Calculations on a V$_{Hg}^{×}$ center in Cd$_{2}$HgSe$_{3}$ (space group #4) (24-atom cell, from the pure elements) with HSE06 (remark: doubtful: it includes the strain energy of another functional's geometry) yield an E$_{f}$ of 3.37 eV.
Calculations on a V$_{Te}^{×}$ center (site 1 of 2) in Y$_{8}$ZnP$_{3}$Te$_{4}$ (space group #166) (32-atom cell, from the pure elements) with r2SCAN yield an E$_{f}$ of 4.50 eV.
Calculations on a Ta$_{W}^{×}$ center in TaWMo$_{3}$N$_{5}$ (space group #156) (40-atom cell, from the pure elements) with HSE06 (remark: doubtful: it includes the strain energy of another functional's geometry) yield an E$_{f}$ of -2.71 eV.
Calculations on a V$_{Hf}^{×}$ center (next to 12 Al and 4 Hf) in Hf$_{3}$WAl$_{8}$ (space group #8) (36-atom cell, from the pure elements) with PBEsol yield an E$_{f}$ of 3.18 eV.
With HSE06, we obtain for a V$_{Y}^{×}$ center (14-fold site) in Y$_{3}$ScIn$_{4}$ (space group #123) (32-atom cell, from the pure elements) (remark: doubtful: it includes the strain energy of another functional's geometry) an E$_{f}$ of 1.43 eV.
Calculations on a neutral Si vacancy in Lu2Si2O7 (space group P21/c) (44-atom cell, from the pure elements) with WC (remark: doubtful: it includes the strain energy of another functional's geometry) yield an E$_{f}$ of 15.17 eV.
Calculations on a Vac$_{W}^{×}$ center (site 3 of 3) in V$_{3}$W$_{3}$N$_{4}$ (space group #99) (40-atom cell, from the pure elements) with r2SCAN-L (remark: doubtful: it includes the strain energy of another functional's geometry) yield an E$_{f}$ of -0.77 eV.
With r2SCAN, we obtain for a neutral B-on-Al antisite in GaAlBN3 (space group Cc) (36-atom cell, from the pure elements) an E$_{f}$ of 1.79 eV.
Calculations on a Po$_{Br}^{×}$ center in ScPoBr (space group #59) (24-atom cell, from the pure elements) with HSE06+D3(BJ) (remark: doubtful: it includes the strain energy of another functional's geometry) yield an E$_{f}$ of 2.74 eV.
Calculations on a Ga$_{Ca}^{×}$ center in Ca$_{2}$Ni$_{2}$GaC (space group #71) (24-atom cell, from the pure elements) with r2SCAN+rVV10 yield an E$_{f}$ of 2.08 eV.
Calculations on a V$_{Te}^{×}$ center (site 3 of 4) in ordered Cd$_{0.75}$Zn$_{0.25}$Te (space group #6) (32-atom cell, from the pure elements) with PBEsol yield an E$_{f}$ of 2.55 eV.
With HSE06, we obtain for a Vac$_{Al}^{×}$ center in TiVAl$_{2}$ (space group #139) (36-atom cell, from the pure elements) (remark: doubtful: it includes the strain energy of another functional's geometry) an E$_{f}$ of 3.31 eV.
With HSE06, we obtain for a neutral Se-on-Sn antisite in a sheet of MnSnSe4 (36-atom cell, from the pure elements) (remark: doubtful: it includes the strain energy of another functional's geometry) an E$_{f}$ of 1.64 eV.
Calculations on a V$_{Ca}^{×}$ center (next to 12 Al, 3 Ca and 1 Y) in Ca$_{3}$YAl$_{8}$ (space group #156) (36-atom cell, from the pure elements) with r2SCAN-L (remark: doubtful: it includes the strain energy of another functional's geometry) yield an E$_{f}$ of 1.76 eV.
With PET-OMat-S (machine-learned potential), we obtain for a V$_{In}^{×}$ center (site 4 of 6) in In$_{6}$GaPAs$_{6}$ (space group #1) (42-atom cell, from the pure elements) an E$_{f}$ of 3.25 eV.
With r2SCAN, we obtain for a neutral Al vacancy (next to 1 As and 3 P) in In4Al3P2As5 (space group Cm) (56-atom cell, from the pure elements) an E$_{f}$ of 4.04 eV.
With r2SCAN+SOC, we obtain for a V$_{Au}^{×}$ center (next to 8 Au, 2 Mg and 2 Zr) in MgZrAu$_{6}$ (space group #12) (32-atom cell, from the pure elements) (remark: doubtful: it includes the strain energy of another functional's geometry) an E$_{f}$ of 1.12 eV.
With r2SCAN, we obtain for a neutral Ga vacancy in ScGaN2 (space group R-3m) (28-atom cell, from the pure elements) an E$_{f}$ of 6.02 eV.
Calculations on a Fe$_{Al}^{×}$ center in Fe$_{6}$Al$_{2}$B (space group #189) (27-atom cell, from the pure elements) with PBEsol yield an E$_{f}$ of 1.31 eV.
With PET-OMat-S (machine-learned potential), we obtain for a V$_{Ag}^{×}$ center (site 1 of 2) in Ag$_{3}$SiTe$_{4}$ (space group #31) (32-atom cell, from the pure elements) an E$_{f}$ of 0.77 eV.
Calculations on a Ga$_{Mg}^{×}$ center in MgPd$_{2}$Ga (space group #123) (32-atom cell, from the pure elements) with r2SCAN+rVV10 yield an E$_{f}$ of 0.34 eV.
Calculations on a Pb$_{Pd}^{×}$ center in PbPdO$_{2}$ (space group #74) (32-atom cell, from the pure elements) with MS-PBEl (remark: doubtful: it includes the strain energy of another functional's geometry) yield an E$_{f}$ of 0.78 eV.
With r2SCAN, we obtain for a P$_{S}^{×}$ center in Cs$_{3}$PS$_{3}$ (space group #160) (28-atom cell, from the pure elements) an E$_{f}$ of 2.24 eV.
Calculations on a Cd$_{Mg}^{×}$ center (next to 1 S and 3 Te) in ordered Mg$_{0.4}$Cd$_{0.6}$S$_{0.8}$Te$_{0.2}$ (space group #160) (40-atom cell, from the pure elements) with rMS-RPBEl (remark: doubtful: it includes the strain energy of another functional's geometry) yield an E$_{f}$ of 1.21 eV.